{"compound": "InGaZnO4 (indium gallium zinc oxide)", "space_group": "P2/m", "system": "Mg–N defect pair (Mg(Zn)–N(O)), with its cations ordered, on the O site with 2 Ga + 2 Zn neighbours at a mean 1.99 Å, net spin 1 μB at charge +2 and 0 μB at charge +1, in a metastable form at charge +1", "method": "HSE", "remark": "one charge is never the lowest (negative U); the pair isn't bound at some charges", "transition level ε(2+/+) measured from the VBM [eV]": 1.46, "transition level ε(2+/+) measured down from the CBM [eV]": 1.56}
{"compound": "zinc-blende GaP", "space_group": "F-43m", "system": "missing P atom, net spin 0 μB at charge -1 and 1 μB at charge -2", "method": "HSE", "remark": "one charge is never the lowest (negative U)", "transition level ε(−/2−) measured from the VBM [eV]": 2.10, "transition level ε(−/2−) measured down from the CBM [eV]": 0.15}
{"compound": "cubic Dy2O3", "system": "Ru in an interstitial position", "method": "DD-RSH-CAM", "remark": "a lower state may be missing; less sure for a partly filled d or f shell; the host's gap may be too wide; this method missed its lab check", "transition level ε(+/0) measured from the VBM [eV]": 5.05, "transition level ε(+/0) measured down from the CBM [eV]": 1.67, "transition level ε(0/2−) measured from the VBM [eV]": 6.12, "transition level ε(0/2−) measured down from the CBM [eV]": 0.60}
{"compound": "hexagonal GaN", "system": "F–Sc defect pair (F(N)–Sc(Ga)), net spin 0 μB at charge +2 and 1 μB at charge +1", "method": "HSE", "remark": "one charge is never the lowest (negative U)", "transition level ε(2+/+) measured from the VBM [eV]": 2.74, "transition level ε(2+/+) measured down from the CBM [eV]": 0.47}
{"compound": "rock-salt MgO", "system": "Al–B defect pair (Al(Mg)–B(Mg)), in its lowest form at each charge", "method": "DD-r2SCAN", "remark": "not checked against measurements", "transition level ε(2+/+) measured from the VBM [eV]": 6.47, "dε(+2/+1)/dP, referenced to the VBM [meV/GPa]": -12, "pressure derivative of the (+2/+1) level depth below the conduction-band minimum [meV/GPa]": 77}
{"compound": "single gold atom adsorbed on a suspended WSi2N4 monolayer", "method": "dielectric-dependent range-separated hybrid r2SCAN", "remark": "such values missed their lab check", "transition level ε(0/−) measured from the VBM [eV]": 1.50, "transition level ε(0/−) measured down from the CBM [eV]": 1.76, "position of the 0/-1 defect transition level relative to E_vac [eV]": -4.29}
{"compound": "ZnTe", "space_group": "F-43m", "system": "Sn on Zn's site, net spin 1 μB at charge +1 and 0 μB at charge 0", "method": "DD-r2SCAN", "transition level ε(+/0) measured from the VBM [eV]": 1.15, "transition level ε(+/0) measured down from the CBM [eV]": 1.34}
{"compound": "sapphire (Al2O3)", "system": "Al-site Pt, in its lowest form at each charge", "method": "HSE", "remark": "not checked against measurements", "transition level ε(0/−) measured from the VBM [eV]": 4.79, "dε(0/-1)/dP, referenced to the VBM [meV/GPa]": 22, "pressure derivative of the (0/-1) level depth below the conduction-band minimum [meV/GPa]": 30}
{"compound": "HfZrO4 (hafnium zirconium oxide)", "space_group": "Pc", "system": "O-site C, on the O site with 2 Hf + 2 Zr neighbours at a mean 2.19 Å, net spin 1 μB at charge +3 and 0 μB at charge +2", "method": "r²SCAN", "remark": "it has rearranged away from the named sites; this method missed its lab check", "transition level ε(3+/2+) measured from the VBM [eV]": 2.16, "transition level ε(3+/2+) measured down from the CBM [eV]": 2.30}
{"compound": "complex of Ta_Mo and a nearby H adatom in unsupported monolayer 2H-MoS2", "method": "dielectric-dependent range-separated hybrid r2SCAN", "remark": "the same atoms are lower as another defect; a charge is only barely stable; such values missed their lab check", "transition level ε(+/0) measured from the VBM [eV]": 0.10, "transition level ε(+/0) measured down from the CBM [eV]": 2.65, "position of the +1/0 defect transition level relative to E_vac [eV]": -6.56}
{"compound": "C-type O3Y2", "system": "Y-site Sb, on the Y site with 6 O neighbours at a mean 2.28 Å, net spin 1 μB at charge -1 and 0 μB at charge -2", "method": "r²SCAN", "remark": "one charge is never the lowest (negative U); this method missed its lab check", "transition level ε(−/2−) measured from the VBM [eV]": 3.51, "transition level ε(−/2−) measured down from the CBM [eV]": 1.16}
{"compound": "cubic diamond (C)", "system": "Ag in an interstitial position", "method": "G0W0 from r2SCAN + r2SCAN relaxation energies", "remark": "a lower state may be missing; not converged with the cell's size; less sure for a partly filled d or f shell; the host's gap may be too narrow; not checked against measurements", "transition level ε(0/−) measured from the VBM [eV]": 3.24}